When Hg3Mg3Se4S2 [Cm] is calculated with PBE+D3(BJ), the me* is 0.07 mₑ.

When Al5InP3As3 [P1] is calculated with DFT-PBE (remark: doubtful), the me* is 0.34 mₑ.

We ran vdW-DF-cx on a 2D slab of thallium aluminum bromide (TlAlBr4) [C2/m] (2 layers) and found that its me* is 0.58 mₑ.

We ran DFT-r2SCAN on lutetium indium aluminum oxide (LuInAl2O6) [R3] and found that its me* is 0.39 mₑ.

We ran DFT-PBEsol on 2H delafossite silver aluminate and found that its me* is 0.50 mₑ.

When Al3PN2 [Cmc21] is calculated with DFT-PBE, the me* is 0.39 mₑ.

When a 2D slab of InGaSeTe [R3m] (1 layer) is calculated with DFT (LDA), the me* is 0.14 mₑ.

When MgZn3SnSiO8 [R3m] is calculated with r²SCAN+D3(BJ)-ATM, the me* is 0.29 mₑ.

We ran DFT-r2SCAN on indium aluminum gallium oxide (In2AlGaO6) [Pm] and found that its me* is 0.26 mₑ.

When InGaP6O18 [P1] is calculated with DFT-PBE, the me* is 0.62 mₑ.

We ran DFT-r2SCAN on MgZnSnGeO6 [R3] and found that its me* is 0.28 mₑ.

We ran DFT-r2SCAN on ordered InP0.2As0.8 [R3m] (remark: doubtful: the gap is so narrow that the bands may be inverted) and found that its me* is 0.02 mₑ.

We ran DFT-PBEsol on copper indium aluminum oxide (Cu3In2AlO6) [C2/m] and found that its me* is 0.53 mₑ.

We ran PBEsol+D3 on magnesium zinc oxide (MgZn5O6) [P31m] and found that its me* is 0.20 mₑ.

We ran PBE+D3(BJ) on a 2D slab of ordered SnS1.5Se0.5 [Cm] (1 layer) (remark: doubtful) and found that its me* is 0.36 mₑ.

We ran DFT-PBE on magnesium zinc cadmium oxide (Mg4ZnCd2O7) [Cm] and found that its me* is 0.24 mₑ.

When AlInGa2S6 [R3] is calculated with DFT-PBEsol, the me* is 0.11 mₑ.

When a 2D slab of ordered MoS1.5Te0.5 is calculated with WC, the me* is 0.49 mₑ.

We ran rev-vdW-DF2 on ordered W0.5Mo0.5O3 [Pm] (remark: doubtful) and found that its me* is 0.73 mₑ.

When Cd2MgSeTe2 [P3m1] is calculated with AM05, the me* is 0.10 mₑ.

We ran DFT-PBEsol on scandium gallium oxide (ScGa3O6) [R3] and found that its me* is 0.32 mₑ.

When hafnium zirconium tin oxide (HfZrSn2O8) [P222] is calculated with vdW-DF, the me* is 0.47 mₑ.

When BaPCl [Cc] is calculated with DFT-PBEsol (remark: doubtful), the me* is 0.51 mₑ.

We ran DFT-PBEsol on YAlSc4In2N8 [C2/m] and found that its me* is 0.38 mₑ.

We ran mBJ on ordered Mg0.4Zn0.6O [Cm] and found that its me* is 0.39 mₑ.

When aluminum gallium nitride (Al5GaN6) [P31m] is calculated with PW91, the me* is 0.29 mₑ.

When rhombohedral tungsten disulfide is calculated with DFT-PBEsol, the me* is 0.54 mₑ.

When manganese zirconium tin oxide (Mn2ZrSnO6) [R3] is calculated with DFT-PBEsol (remark: not the ground state), the me* is 0.38 mₑ.

We ran WC on Zn3Tl3Al2GaO12 [Cm] and found that its me* is 0.17 mₑ.

When TlTiPSe5 [C2/m] is calculated with AM05 (remark: doubtful), the me* is 1.00 mₑ.

We ran DFT-r2SCAN on yttrium calcium cadmium selenide (Y4CaCdSe8) [F-43m] and found that its me* is 0.32 mₑ.

When hafnium titanium vanadium oxide (Hf2TiVO8) [Cm] is calculated with DFT-r2SCAN (remark: doubtful), the me* is 3.75 mₑ.